Relaxed structures from a DFT study of a Ga vacancy near the interface of SiO2 on the polar faces of GaN

They can include metastable forms and reference structures, such as a clean host or a free molecule. Learned potentials proposed many of the starting structures, and made any amorphous part.

A periodic cell (Ga78H6N75O73Si33, charge +1, net moment 2 μB), relaxed in r2SCAN:
265
Lattice="11.4786 0 0 -0.4415 11.4701 0 0.483 -0.349 25.1699" pbc="T T T"
N 2.298 8.853 0.429
N 8.461 7.194 0.476
N 5.399 8.009 0.647
N 4.594 11.117 0.587
N 9.376 4.186 0.707
N 6.244 4.884 0.747
N 3.216 5.744 0.716
N 0.112 6.486 0.713
N 1.883 0.466 0.849
N 10.705 9.567 0.826
N 7.723 10.371 0.814
N 10.31 1.192 0.909
N 7.195 1.929 0.897
N 1.006 3.474 0.857
N 4.106 2.731 0.968
Ga 8.008 5.439 1.25
Ga 10.244 7.737 1.23
Ga 7.196 8.554 1.217
Ga 4.071 9.349 1.185
Ga 3.717 0.887 1.329
Ga 1.872 7.069 1.255
Ga 1.029 10.093 1.307
Ga 6.756 0.113 1.361
Ga 8.974 2.436 1.435
Ga 2.759 4.006 1.436
Ga 11.118 4.746 1.358
Ga 4.994 6.21 1.352
Ga 0.559 1.707 1.499
Ga 5.877 3.188 1.522
Ga 9.448 10.893 1.481
N 7.188 8.534 3.15
N 10.232 7.781 3.24
N 4.104 9.312 3.206
N 6.759 0.104 3.339
N 3.679 0.889 3.321
N 11.137 4.73 3.324
N 8.049 5.511 3.258
N 4.989 6.267 3.311
N 1.886 7.049 3.251
N 1.026 10.066 3.279
N 0.573 1.677 3.427
N 8.946 2.446 3.398
N 5.87 3.183 3.443
N 2.764 3.986 3.377
N 9.402 10.837 3.421
Ga 5.465 8.064 3.843
Ga 3.216 5.785 3.94
Ga 0.102 6.532 3.896
Ga 8.462 7.3 3.865
Ga 2.363 8.814 3.917
Ga 10.747 9.541 3.929
Ga 7.62 10.254 3.895
Ga 4.542 11.077 3.937
Ga 1.912 0.377 3.955
Ga 10.274 1.165 4.018
Ga 7.19 1.881 4.003
Ga 4.078 2.676 3.993
Ga 0.991 3.479 3.992
Ga 9.363 4.257 3.958
Ga 6.309 4.992 3.967
N 1.895 0.375 5.911
N 7.18 1.827 5.948
N 4.074 2.685 5.946
N 0.981 3.47 5.929
N 9.324 4.31 5.921
N 6.297 4.979 5.922
N 3.267 5.812 5.896
N 0.059 6.558 5.881
N 8.25 7.514 5.868
N 5.766 8.131 5.856
N 2.432 8.817 5.885
N 10.768 9.555 5.89
N 7.553 9.961 5.883
N 4.55 11.076 5.905
N 10.233 1.117 5.974
N 7.189 8.536 6.357
Ga 8.917 2.462 6.532
Ga 2.759 4.005 6.547
Ga 11.127 4.746 6.529
Ga 1.895 7.054 6.502
Ga 10.192 7.843 6.539
Ga 9.39 10.738 6.542
Ga 6.752 0.017 6.57
Ga 3.653 0.881 6.558
Ga 0.581 1.654 6.557
Ga 5.858 3.175 6.551
Ga 7.988 5.585 6.599
Ga 5.054 6.3 6.576
Ga 4.216 9.303 6.57
Ga 1.056 10.07 6.574
N 1.918 7.046 8.422
N 6.786 0.066 8.515
N 3.659 0.872 8.502
N 0.602 1.654 8.509
N 8.912 2.461 8.456
N 5.851 3.213 8.495
N 2.72 3.999 8.484
N 11.129 4.716 8.467
N 5.005 6.287 8.527
N 10.212 7.808 8.484
N 4.181 9.282 8.516
N 1.028 10.076 8.542
N 9.421 10.778 8.483
N 8.008 5.565 8.556
Ga 10.266 1.176 9.01
Ga 0.151 6.519 8.998
Ga 7.164 1.927 9.133
Ga 4.048 2.706 9.066
Ga 9.366 4.229 9.129
Ga 1.915 0.385 9.235
Ga 0.97 3.451 9.184
Ga 3.195 5.76 9.172
Ga 2.358 8.79 9.175
Ga 10.765 9.536 9.232
Ga 4.544 11.087 9.183
Ga 6.252 4.972 9.264
Ga 8.53 7.278 9.286
Ga 7.71 10.379 9.25
Ga 5.332 7.99 9.359
N 10.227 1.164 10.882
N 3.98 2.751 10.943
N 0.216 6.52 10.856
N 7.128 1.943 11.068
N 9.348 4.204 11.059
N 3.23 5.759 11.087
N 2.398 8.794 11.079
N 4.539 11.136 11.109
N 0.891 3.423 11.199
N 8.512 7.266 11.221
N 7.742 10.355 11.155
N 1.926 0.4 11.274
N 6.21 4.938 11.258
N 5.491 8.034 11.258
N 10.795 9.481 11.253
Ga 11.104 4.842 11.603
Ga 6.765 0.156 11.716
Ga 3.758 1.027 11.733
Ga 0.432 1.561 11.711
Ga 8.92 2.404 11.664
Ga 5.713 3.099 11.736
Ga 10.37 7.591 11.715
Ga 9.555 10.9 11.718
Ga 2.715 3.994 11.79
Ga 8.006 5.427 11.79
Ga 1.907 7.018 11.772
Ga 7.247 8.605 11.933
Ga 4.109 9.353 11.919
Ga 1.131 10.014 11.915
Ga 4.906 6.259 11.986
O 10.625 6.05 13.052
O 10.97 0.347 13.187
O 4.893 2.052 13.203
H 2.721 3.948 13.313
H 1.676 6.907 13.276
O 8.959 2.012 13.429
O 6.701 -0.1 13.466
O 8.186 5.3 13.57
O 7.418 8.961 13.706
O 1.433 9.767 13.677
O 4.792 6.374 13.802
Si 9.833 0.948 14.268
Si 9.607 5.589 14.256
Si 7.087 10.384 14.427
Si 4.969 2.436 14.813
O 8.524 11.133 14.763
O 6.068 3.649 14.866
O 3.135 8.078 14.941
Si 2.38 9.509 14.947
O 10.156 4.265 14.968
O 3.534 10.664 14.974
Si 3.921 6.682 15.136
O 3.514 2.922 15.319
O 2.815 5.489 15.33
O 9.622 6.852 15.265
O 10.592 1.697 15.475
O 5.438 1.213 15.744
O 0.99 3.509 15.693
O 6.099 10.259 15.716
Si 10.904 3.221 15.949
Si 2.503 4.025 15.941
O 7.378 5.854 16.023
Si 4.731 11.096 15.986
Si 6.785 4.326 16.16
O 1.53 9.605 16.307
Si 8.521 6.963 16.436
O 4.788 6.794 16.54
O 7.914 3.307 16.697
O 8.186 8.539 16.656
O 10.494 9.897 16.859
O 5.63 4.451 17.296
O 10.356 3.367 17.482
O 2.648 4.1 17.525
Si 0.489 9.616 17.511
Si 9.018 9.667 17.493
O 4.232 10.825 17.498
O 8.099 10.985 17.686
Si 5.274 5.942 17.855
O 9.124 6.482 17.858
Si 8.822 3.214 18.049
O 0.523 8.184 18.292
O 0.903 10.811 18.545
O 6.607 6.445 18.677
O 8.576 1.832 18.829
Si 2.753 4.872 18.922
O 4.071 5.823 18.922
Si 4.874 -0.158 19.029
Si 8.005 0.331 18.998
O 9.375 9.209 19.014
O 8.355 4.376 19.088
Si 8.139 5.984 19.05
O 6.415 0.298 19.158
O 1.463 5.815 19.183
O 3.983 1.175 19.293
Si 0.996 7.313 19.576
O 2.897 3.675 19.979
O 4.027 10.062 20.008
Si 1.189 -0.124 20.073
O 2.27 8.058 20.236
O 1.636 1.416 20.301
Si 3.115 2.114 20.299
O 8.144 11.091 20.344
O 8.6 6.639 20.445
Si 9.428 10.117 20.364
O 10.691 11.114 20.503
O 11.239 7.148 20.636
Si 2.868 9.389 20.933
O 1.68 10.479 21.067
Si 9.777 7.377 21.274
O 9.477 8.959 21.481
O 3.946 2.204 21.685
O 5.345 0.044 22.313
O 3.243 8.943 22.464
Si 4.829 1.477 22.801
O 9.675 6.747 22.796
O 5.734 8.951 23.375
O 4.916 4.456 23.517
O 11.063 4.577 23.546
O 1.117 7.643 23.504
O 6.049 2.227 23.579
O 9.761 2.219 23.632
O 8.366 4.423 23.643
O 2.318 5.024 23.567
O 6.971 6.551 23.62
O 1.122 1.199 23.739
Ga 5.607 10.692 23.74
O 7.793 -0.254 23.771
O 4.264 6.899 23.771
O 8.321 8.62 23.831
Si 2.281 8.703 23.762
O 9.926 10.646 23.812
Ga 0.757 5.894 23.91
Si 8.532 7.027 23.9
O 1.623 10.196 23.88
O 3.705 1.018 23.956
Si 9.79 3.761 24.047
Ga 6.605 3.994 23.955
Si 5.726 7.545 24.043
Ga 10.857 0.89 24.091
Si 3.769 5.374 24.081
Si 8.454 10.166 24.209
Si 2.309 0.276 24.253
H 7.651 1.555 25.04
H 1.5 3.071 25.002
H 11.136 9.344 24.978
H 4.671 2.414 25.122

A periodic cell (Ga78H6N75O73Si33, charge -3), relaxed in r2SCAN:
265
Lattice="11.4786 0 0 -0.4415 11.4701 0 0.483 -0.349 25.1699" pbc="T T T"
N 2.295 8.884 0.419
N 8.463 7.245 0.491
N 4.595 11.155 0.578
N 9.384 4.217 0.678
N 6.253 4.914 0.715
N 3.221 5.768 0.699
N 0.12 6.513 0.712
N 5.412 8.053 0.665
N 1.891 0.502 0.84
N 10.716 9.608 0.799
N 7.723 10.394 0.801
N 10.316 1.227 0.892
N 7.203 1.963 0.874
N 1.011 3.508 0.851
N 4.115 2.762 0.957
Ga 4.075 9.389 1.224
Ga 8.017 5.472 1.274
Ga 1.882 7.096 1.283
Ga 10.259 7.782 1.265
Ga 7.201 8.59 1.346
Ga 1.027 10.128 1.34
Ga 6.764 0.151 1.39
Ga 3.727 0.922 1.364
Ga 11.118 4.777 1.383
Ga 5.004 6.239 1.368
Ga 0.561 1.743 1.514
Ga 8.977 2.47 1.452
Ga 5.89 3.225 1.528
Ga 2.767 4.036 1.452
Ga 9.451 10.921 1.495
N 8.063 5.527 3.227
N 1.908 7.089 3.243
N 10.267 7.825 3.217
N 4.09 9.369 3.184
N 6.75 0.161 3.316
N 3.683 0.936 3.325
N 11.146 4.769 3.325
N 4.997 6.283 3.278
N 7.198 8.573 3.257
N 1.03 10.113 3.281
N 0.584 1.722 3.42
N 8.956 2.473 3.386
N 5.88 3.228 3.428
N 2.771 4.023 3.371
N 9.428 10.882 3.389
Ga 0.118 6.579 3.927
Ga 2.372 8.857 3.947
Ga 1.918 0.422 3.97
Ga 10.282 1.192 4.046
Ga 7.196 1.922 4.033
Ga 4.099 2.726 4.006
Ga 1.001 3.521 4.011
Ga 9.366 4.286 3.99
Ga 6.327 5.045 3.984
Ga 3.24 5.826 3.967
Ga 8.51 7.308 3.987
Ga 5.43 8.09 3.965
Ga 10.736 9.58 3.957
Ga 7.633 10.335 4.037
Ga 4.558 11.113 3.961
N 8.652 7.194 5.831
N 5.269 8.055 5.81
N 1.912 0.439 5.916
N 4.097 2.74 5.949
N 1.01 3.511 5.939
N 9.385 4.244 5.927
N 6.317 5.05 5.921
N 3.241 5.79 5.899
N 0.18 6.572 5.882
N 2.337 8.888 5.896
N 10.751 9.608 5.903
N 7.675 10.526 5.871
N 4.551 11.143 5.914
N 10.325 1.211 5.977
N 7.167 1.984 5.958
Ga 3.68 0.936 6.538
Ga 8.95 2.467 6.539
Ga 2.774 4.046 6.534
Ga 11.144 4.801 6.511
Ga 5.034 6.375 6.547
Ga 1.939 7.086 6.504
Ga 10.239 7.83 6.521
Ga 4.17 9.335 6.545
Ga 1.016 10.126 6.542
Ga 9.366 10.842 6.531
Ga 6.793 0.135 6.559
Ga 0.602 1.719 6.558
Ga 5.883 3.283 6.558
Ga 8.071 5.601 6.567
N 6.779 0.199 8.534
N 3.677 0.958 8.497
N 0.628 1.717 8.534
N 8.947 2.487 8.483
N 5.879 3.284 8.519
N 2.765 4.065 8.474
N 11.157 4.781 8.467
N 5.008 6.318 8.537
N 1.932 7.084 8.457
N 10.289 7.849 8.514
N 4.129 9.364 8.545
N 1.042 10.146 8.521
N 9.438 10.885 8.496
N 8.059 5.544 8.558
N 7.206 8.616 8.767
Ga 10.28 1.213 9.034
Ga 4.087 2.783 9.046
Ga 0.165 6.57 9.035
Ga 7.189 1.986 9.139
Ga 1.019 3.541 9.099
Ga 9.391 4.261 9.12
Ga 8.482 7.351 9.126
Ga 2.352 8.845 9.12
Ga 10.755 9.635 9.122
Ga 4.577 11.167 9.103
Ga 1.951 0.433 9.165
Ga 6.296 5.053 9.231
Ga 3.25 5.83 9.164
Ga 5.499 8.087 9.159
Ga 7.672 10.361 9.15
N 4.034 2.816 10.938
N 10.302 1.242 10.955
N 0.178 6.572 10.963
N 7.166 1.997 11.115
N 0.988 3.526 11.083
N 9.395 4.223 11.057
N 3.238 5.826 11.1
N 2.367 8.849 11.08
N 10.822 9.616 11.14
N 7.759 10.447 11.149
N 4.554 11.193 11.094
N 8.535 7.307 11.236
N 1.978 0.456 11.279
N 6.259 5.019 11.284
N 5.464 8.088 11.294
Ga 0.563 1.717 11.449
Ga 10.324 7.809 11.425
Ga 4.133 9.382 11.463
Ga 11.141 4.827 11.634
Ga 6.812 0.195 11.721
Ga 3.795 1.097 11.715
Ga 8.963 2.453 11.723
Ga 5.766 3.179 11.7
Ga 9.531 10.952 11.712
Ga 2.76 4.062 11.761
Ga 8.088 5.484 11.781
Ga 1.899 7.054 11.803
Ga 7.265 8.677 11.848
Ga 1.095 10.088 11.886
Ga 4.927 6.321 11.969
O 4.87 2.042 13.198
O 10.746 -0.016 13.333
H 2.705 3.952 13.284
H 1.745 6.969 13.314
O 11.071 5.313 13.383
O 6.558 -0.158 13.463
O 8.977 1.948 13.48
O 8.381 5.177 13.538
O 1.407 9.689 13.635
O 7.371 8.97 13.678
O 4.753 6.296 13.82
Si 9.747 0.802 14.324
Si 9.777 5.307 14.316
Si 6.967 10.346 14.426
Si 4.929 2.385 14.796
O 6.082 3.545 14.903
Si 2.316 9.439 14.918
O 3.158 8.055 14.969
O 3.422 10.638 14.951
O 8.283 11.169 14.961
Si 3.891 6.619 15.138
O 9.722 6.679 15.235
O 3.472 2.901 15.29
O 9.912 4.094 15.368
O 2.74 5.463 15.37
O 10.604 1.524 15.513
O 5.951 10.146 15.703
O 5.341 1.153 15.755
O 0.917 3.434 15.789
Si 2.442 3.973 15.931
O 7.421 5.706 16.025
Si 4.625 11.034 15.965
Si 10.852 3.019 16.083
Si 6.809 4.193 16.198
O 1.449 9.493 16.276
Si 8.598 6.804 16.379
O 4.767 6.698 16.556
O 8.216 8.381 16.604
O 7.854 3.128 16.819
O 10.437 9.853 16.883
O 5.633 4.359 17.314
O 2.681 4.011 17.512
Si 8.952 9.55 17.468
Si 0.441 9.565 17.499
O 4.112 10.758 17.479
O 10.345 3.043 17.652
O 7.996 10.839 17.716
O 9.149 6.347 17.842
Si 5.277 5.847 17.857
Si 8.784 3.039 18.149
O 0.479 8.161 18.335
O 0.896 10.784 18.491
O 6.622 6.343 18.676
Si 2.739 4.798 18.899
O 4.08 5.717 18.941
Si 4.764 -0.224 19.004
Si 7.907 0.173 19.037
O 8.463 1.683 18.955
Si 8.16 5.882 19.044
O 9.296 9.072 18.989
O 8.367 4.27 19.137
O 1.45 5.76 19.088
O 6.317 0.16 19.163
O 3.92 1.145 19.24
Si 0.977 7.231 19.57
Si 1.119 -0.208 20.035
O 2.785 3.605 19.971
O 3.886 10.031 20.002
O 2.271 7.931 20.236
O 1.619 1.302 20.338
Si 3.074 2.054 20.294
Si 9.38 10.004 20.322
O 10.585 11.085 20.349
O 8.616 6.561 20.432
O 8.039 10.897 20.366
O 11.243 7.003 20.637
Si 2.778 9.299 20.943
O 1.5 10.292 21.023
Si 9.789 7.283 21.29
O 9.566 8.881 21.444
O 3.965 2.175 21.627
O 5.324 0.03 22.332
O 3.208 8.906 22.454
Si 4.835 1.482 22.791
O 9.651 6.725 22.818
O 5.731 8.976 23.37
O 6.062 2.253 23.515
O 4.912 4.473 23.492
O 11.069 4.614 23.515
O 2.332 5.088 23.527
O 1.092 7.682 23.506
O 9.808 2.255 23.575
O 8.363 4.402 23.59
O 6.986 6.594 23.637
O 7.792 -0.233 23.743
O 1.127 1.212 23.707
O 4.295 6.921 23.775
Si 2.271 8.723 23.797
O 8.352 8.669 23.767
O 1.671 10.243 23.841
Ga 5.604 10.712 23.787
O 9.915 10.693 23.771
O 3.692 1.09 23.933
Ga 0.763 5.92 23.944
Si 8.535 7.087 23.941
Si 9.797 3.789 24.033
Ga 6.605 4.019 23.965
Ga 10.863 0.923 24.111
Si 3.781 5.403 24.084
Si 5.743 7.585 24.079
Si 8.455 10.2 24.214
Si 2.317 0.316 24.262
H 7.665 1.585 25.019
H 1.501 3.108 24.998
H 11.15 9.377 24.953
H 4.661 2.439 25.112

A periodic cell (Ga78H6N75O73Si33, charge -2, net moment 1 μB), relaxed in r2SCAN:
265
Lattice="11.4786 0 0 -0.4415 11.4701 0 0.483 -0.349 25.1699" pbc="T T T"
N 2.294 8.864 0.419
N 8.456 7.223 0.492
N 4.588 11.133 0.583
N 9.378 4.197 0.682
N 6.245 4.891 0.721
N 3.215 5.747 0.699
N 0.116 6.495 0.708
N 5.405 8.029 0.666
N 1.884 0.48 0.836
N 1.004 3.485 0.846
N 10.709 9.585 0.8
N 7.715 10.376 0.811
N 10.309 1.208 0.892
N 7.195 1.942 0.88
N 4.107 2.739 0.958
Ga 10.254 7.759 1.25
Ga 4.068 9.366 1.221
Ga 8.009 5.448 1.261
Ga 1.879 7.078 1.275
Ga 7.189 8.573 1.328
Ga 1.024 10.107 1.327
Ga 6.754 0.131 1.39
Ga 3.716 0.899 1.362
Ga 8.97 2.447 1.446
Ga 2.759 4.012 1.444
Ga 11.114 4.756 1.371
Ga 4.994 6.216 1.365
Ga 0.556 1.719 1.509
Ga 5.878 3.201 1.528
Ga 9.447 10.903 1.489
N 8.05 5.505 3.231
N 1.895 7.063 3.244
N 10.251 7.796 3.219
N 4.08 9.34 3.187
N 6.74 0.134 3.321
N 3.672 0.907 3.327
N 11.136 4.742 3.32
N 4.982 6.254 3.28
N 7.18 8.553 3.255
N 1.019 10.086 3.275
N 0.574 1.694 3.418
N 8.944 2.45 3.388
N 5.865 3.201 3.432
N 2.758 3.993 3.366
N 9.42 10.859 3.388
Ga 0.111 6.547 3.914
Ga 8.486 7.29 3.904
Ga 2.357 8.834 3.945
Ga 10.732 9.561 3.95
Ga 1.907 0.393 3.972
Ga 10.275 1.171 4.042
Ga 7.181 1.897 4.029
Ga 4.08 2.695 4.008
Ga 0.991 3.492 4.005
Ga 9.359 4.257 3.975
Ga 6.307 5.014 3.982
Ga 3.223 5.79 3.962
Ga 5.405 8.059 3.957
Ga 7.628 10.321 4.023
Ga 4.545 11.086 3.964
N 8.663 7.134 5.806
N 5.276 8.008 5.813
N 1.895 0.404 5.919
N 0.987 3.482 5.931
N 9.358 4.256 5.921
N 6.289 5.011 5.924
N 3.207 5.751 5.896
N 0.128 6.543 5.88
N 2.329 8.857 5.896
N 10.744 9.585 5.897
N 7.678 10.465 5.872
N 4.542 11.105 5.918
N 10.304 1.195 5.977
N 7.154 1.94 5.956
N 4.068 2.704 5.954
Ga 8.927 2.449 6.537
Ga 11.135 4.755 6.53
Ga 1.921 7.059 6.498
Ga 9.367 10.82 6.545
Ga 6.783 0.086 6.562
Ga 3.661 0.895 6.553
Ga 0.591 1.691 6.567
Ga 5.851 3.232 6.56
Ga 2.743 4.006 6.557
Ga 8.014 5.525 6.613
Ga 4.994 6.33 6.557
Ga 10.27 7.838 6.556
Ga 4.166 9.297 6.552
Ga 1.01 10.1 6.568
N 1.929 7.051 8.434
N 6.766 0.151 8.532
N 3.648 0.91 8.51
N 0.609 1.68 8.528
N 8.923 2.461 8.47
N 5.845 3.241 8.514
N 2.719 4.017 8.501
N 11.14 4.728 8.479
N 4.984 6.276 8.536
N 10.271 7.807 8.503
N 4.124 9.323 8.544
N 1.016 10.104 8.549
N 9.438 10.828 8.504
N 8.034 5.513 8.569
N 7.21 8.561 8.732
Ga 10.265 1.176 9.014
Ga 0.161 6.534 9.003
Ga 7.164 1.947 9.126
Ga 4.053 2.737 9.059
Ga 9.369 4.228 9.128
Ga 2.344 8.807 9.123
Ga 7.665 10.31 9.146
Ga 4.559 11.128 9.111
Ga 1.911 0.403 9.211
Ga 0.978 3.471 9.175
Ga 6.262 5.006 9.239
Ga 3.224 5.785 9.171
Ga 8.487 7.314 9.194
Ga 5.498 8.044 9.16
Ga 10.74 9.564 9.191
N 10.244 1.199 10.902
N 0.222 6.527 10.881
N 3.992 2.767 10.95
N 7.13 1.965 11.089
N 9.361 4.206 11.07
N 3.227 5.769 11.105
N 2.369 8.807 11.079
N 7.754 10.4 11.148
N 4.541 11.153 11.11
N 0.912 3.439 11.2
N 8.536 7.258 11.235
N 10.799 9.509 11.24
N 1.935 0.413 11.285
N 6.223 4.968 11.269
N 5.468 8.046 11.278
Ga 4.132 9.337 11.467
Ga 11.11 4.838 11.607
Ga 10.355 7.63 11.632
Ga 6.805 0.163 11.703
Ga 3.755 1.046 11.714
Ga 0.449 1.589 11.677
Ga 8.926 2.421 11.669
Ga 5.728 3.132 11.712
Ga 9.536 10.919 11.679
Ga 2.722 4.008 11.788
Ga 8.031 5.452 11.785
Ga 1.899 7.01 11.778
Ga 7.271 8.63 11.853
Ga 1.101 10.039 11.899
Ga 4.915 6.282 11.964
O 10.714 5.927 13.116
O 10.96 0.312 13.203
O 4.883 2.053 13.21
H 2.713 3.939 13.316
H 1.707 6.958 13.291
O 8.967 2.012 13.447
O 6.641 -0.117 13.462
O 8.215 5.245 13.577
O 7.382 8.954 13.674
O 1.469 9.758 13.657
O 4.78 6.323 13.811
Si 9.829 0.92 14.256
Si 9.635 5.529 14.256
Si 7.065 10.369 14.389
Si 4.962 2.421 14.803
O 8.487 11.129 14.77
O 6.071 3.623 14.889
O 3.173 8.077 14.938
Si 2.385 9.489 14.933
O 3.539 10.644 14.958
O 10.104 4.235 15.086
Si 3.92 6.655 15.128
O 3.514 2.917 15.334
O 9.624 6.816 15.257
O 2.784 5.49 15.357
O 10.584 1.649 15.497
O 0.976 3.475 15.72
O 6.099 10.24 15.711
O 5.418 1.201 15.757
Si 2.488 4.01 15.936
Si 10.89 3.166 15.983
O 7.368 5.829 16.04
Si 4.736 11.077 15.967
Si 6.789 4.297 16.172
O 1.526 9.565 16.295
Si 8.527 6.931 16.419
O 4.778 6.761 16.55
O 7.911 3.28 16.731
O 8.185 8.507 16.651
O 10.489 9.877 16.854
O 5.637 4.422 17.317
O 10.363 3.284 17.534
O 2.649 4.078 17.524
Si 0.486 9.595 17.497
Si 9.006 9.645 17.477
O 4.224 10.79 17.48
O 8.091 10.967 17.686
Si 5.275 5.914 17.859
O 9.122 6.455 17.852
Si 8.819 3.181 18.077
O 0.513 8.173 18.299
O 0.907 10.8 18.516
O 6.606 6.42 18.69
O 8.543 1.805 18.864
Si 2.749 4.851 18.917
O 4.073 5.794 18.931
Si 4.852 -0.184 19.008
Si 7.986 0.297 19.002
O 9.358 9.184 18.999
O 8.367 4.358 19.108
Si 8.145 5.967 19.054
O 6.396 0.261 19.151
O 3.968 1.16 19.247
O 1.458 5.797 19.164
Si 0.991 7.291 19.578
O 2.872 3.651 19.972
O 3.993 10.052 19.997
Si 1.179 -0.149 20.05
O 2.276 8.025 20.222
O 1.643 1.383 20.292
Si 3.12 2.091 20.282
Si 9.422 10.094 20.348
O 8.121 11.045 20.342
O 8.607 6.631 20.443
O 10.667 11.118 20.441
O 11.239 7.111 20.636
Si 2.852 9.361 20.938
O 1.636 10.423 21.04
Si 9.782 7.355 21.295
O 9.516 8.947 21.462
O 3.983 2.182 21.637
O 5.331 0.022 22.333
O 3.237 8.919 22.453
Si 4.837 1.471 22.796
O 9.661 6.752 22.811
O 5.732 8.96 23.378
O 6.06 2.236 23.538
O 4.916 4.463 23.491
O 11.06 4.606 23.519
O 2.329 5.056 23.53
O 1.116 7.658 23.49
O 9.797 2.241 23.58
O 8.363 4.405 23.6
O 6.98 6.574 23.634
O 1.12 1.192 23.706
O 7.786 -0.245 23.755
O 4.284 6.907 23.775
Si 2.286 8.707 23.781
O 8.333 8.65 23.791
O 1.661 10.217 23.846
Ga 5.599 10.697 23.786
O 9.909 10.672 23.787
O 3.688 1.067 23.93
Ga 0.766 5.905 23.932
Si 8.53 7.067 23.935
Si 9.794 3.775 24.032
Ga 6.604 4.003 23.963
Ga 10.857 0.906 24.104
Si 3.777 5.384 24.08
Si 5.737 7.566 24.075
Si 8.446 10.184 24.221
Si 2.312 0.293 24.253
H 7.652 1.563 25.025
H 1.494 3.083 24.993
H 11.143 9.356 24.954
H 4.659 2.413 25.114
